crystal; symmetry; system; theory; calculated smallest direct gap [eV]
AlGaInP3; #8; -4.5% uniaxial strain along [010]; HSE06@PBE; 2.015